{"compound": "trigonal Pd2ZrBaSb2(11-20) surface", "space_group": "P-3m1, no. 164", "system": "t_film = 9.1 Å", "method": "WC", "N(E) within ~0.2 eV of E_F [states/eV per atom]": 0.396}
{"compound": "InGaAl2O6", "space_group": "R3m", "system": "Pb substituting for In, 1 in 4", "method": "DFT-HSE06", "computed widest DOS gap near the Fermi level E_F [eV]": 2.049, "computed energy gap between occupied and unoccupied states [eV]": 0.000}
{"compound": "hexagonal GaZr4PN2(11-20) surface", "space_group": "P-6m2, no. 187", "system": "t_film = 6.6 Å", "method": "DFT-r2SCAN", "surface energy σ [J m-2]": 1.83}
{"compound": "rhombohedral NiPdCo3(11-20) surface", "space_group": "R3m, no. 160", "system": "t_film = 6.4 Å", "method": "DFT-HSE06", "remark": "doubtful: it includes the strain energy of another functional's geometry", "surface energy σ [J m-2]": 1.41}
{"compound": "tetragonal Hf3Ge2", "space_group": "P4/mbm, no. 127", "system": "In_Ge, substitution level 1/12", "method": "DFT-HSE06", "N(E) within ~0.4 eV of E_F [states/eV per atom]": 0.518}
{"compound": "tetragonal ordered Cd0.8Zn0.2Te", "space_group": "I-4, no. 82", "method": "DFT-PBEsol", "B_0 [GPa]": 43}
{"compound": "monoclinic Ni5Pd2Pt2(100) surface", "space_group": "C2/m, no. 12", "system": "t_film = 10.4 Å", "method": "HISS", "net spin moment [μ_B/atom]": 0.67}
{"compound": "tetragonal MoTi4(110) surface", "space_group": "I4/m, no. 87", "system": "t_film = 10.1 Å", "method": "r²SCAN+D3(BJ)-ATM", "N(E) within ~0.2 eV of E_F [states/eV per atom]": 1.366}
{"compound": "tetragonal CoMn8", "space_group": "I4/mmm, no. 139", "method": "DFT-PBEsol", "remark": "not the ground state; doubtful", "N(E) within ~0.4 eV of E_F [states/eV per atom]": 1.501}
{"compound": "triclinic K2SeSO8", "space_group": "P1, no. 1", "method": "DFT-PBEsol", "average ε_∞": 2.429, "long-wavelength index of refraction (isotropic average)": 1.559}
{"compound": "orthorhombic Ag3MoS4", "space_group": "Fmm2, no. 42", "method": "OFR2", "computed energy gap [eV]": 0.00}
{"compound": "cubic Laves phase Co2Zr", "system": "V_Zr^{0}, 24 atoms per supercell", "method": "DFT (LDA)", "N(E) within ~0.4 eV of E_F [states/eV per atom]": 1.372}